| Compound | Space group | System | Theory | Remark | Result |
|---|---|---|---|---|---|
| pristine (001) facet of m-HfO$_{2}$ | - | C atom (bonded to O, and to O and Hf of the surface) of intact adsorbed CO, coverage 0.95 × 10¹⁴ cm⁻² | r2SCAN ΔSCF on r2SCAN+rVV10 geometries | its lab check passed, but had no case like this; the surface is metastable, as it has a lower form; a bond of the surface opens; less sure, as electrons probably drifted into a level that the hole pulls down | C 1s core-level binding energy (CLBE, from the surface's pre-adsorption vacuum level, aligned to one measured peak) 293.17 eV |
| hexagonal GeO$_{2}$ | - | Al substitutional on Ge complexed with a Si substitutional on Ge, charge -1, C1 symmetry, local vibrational mode: the 6th highest of 11, in a phonon gap | DFT-r2SCAN | its lab check passed, but had no case like this; may lie within the host's longitudinal optical band | harmonic vibrational frequency 645 cm^-1; harmonic wavenumber for ²⁸Si → ³⁰Si isotopic substitution at the Si atom of the defect 640 cm^-1 |
| wurtzite AlN:Mg,Zr (12.5 cation% Mg, 12.5 cation% Zr, substituted as whole cation columns along c) | - | variable-cell relaxation to zero stress, Al$_{36}$Mg$_{6}$Zr$_{6}$N$_{48}$ supercell | HSE06 on r2SCAN+rVV10 geometries | this method missed its lab check | computed E$_{g}$ (counting any defect levels) 4.43 eV |
| 3C-SiC | F-43m | Be on Si's site, 3C polytype, charge 0, spin 1, about C2v symmetry | DFT-HSE06 | such values missed their lab check; not corrected for spin contamination; D's sign means little | ZFS parameter D (spin-spin only) 1973 MHz; unsigned ZFS E value (electron spin dipolar term only) 642 MHz |
| the aqueous cleavage of the Hf-O bond of Hf(OH)3-OY(OH)2(H2O) (a cluster model of doped or mixed HfO2) by HF with H3O⁺ | - | 3 further explicit waters, etchant at 1 mol/L, its parts already together, a path on which the metal first binds the new group | LC-ωPBE-D3(BJ)/SMD//B3LYP-D4 | this method missed its lab check; the metal has fewer neighbors than in many solids, so may react far more easily than its film; the metal may hold too few waters; ωB97M-V's barriers on metals are below measured ones; forms with a further bridge, which can be much lower, were left out | Δ‡G at 25 °C (greatest increase from the reactants or any preceding local minimum) 48.6 kJ/mol; lg(k/s⁻¹) per bond from Eyring theory at 25 °C and c(preassociated etchant) = 1 mol/L 4.3 |
| gaseous PdH(hfac) | - | name: (hexafluoroacetylacetonato)hydridopalladium | ωB97M-V//ωB97X-D3(BJ) | - | C 2p character of the orbital vacated on vertical ionization 49 %; O 2p character of the orbital vacated on vertical ionization 40 %; Pd 4d character of the orbital vacated on vertical ionization 7 %; RMS radius of the vertically ionized orbital 1.8 Å |
| La-doped polar orthorhombic ZrO$_{2}$ (Pca2₁) with La on 6.25% of cation sites and charge-compensating vacancies on 1.56% of O sites | - | biaxially strained (0%) (111) film, single Zr$_{30}$La$_{2}$O$_{63}$ SQS, coherent polarization reversal through the tetragonal structure | r2SCAN+rVV10 | this method missed its lab check; real films switch at far lower fields | homogeneous-switching coercive field from the path's steepest slope, forward 8.6 MV/cm; intrinsic E$_{c}$ from the steepest slope of the path (backward) 3.2 MV/cm |
| bixbyite In$_{2}$O$_{3}$ | Ia$\bar{3}$ | Sn substitutional on In complexed with an O interstitial, charge +1, C1 symmetry, local vibrational mode: the only one found about its light atoms, mainly a stretch of O-O | DFT-r2SCAN | its lab check passed, but had no case like this | harmonic vibrational frequency 931 cm^-1; harmonic vibrational frequency with ¹⁸O substituted for ¹⁶O at the defect O atom 905 cm^-1; harmonic vibrational frequency with one ¹⁶O atom 1.48 Å from the defect's O replaced by ¹⁸O 906 cm^-1 |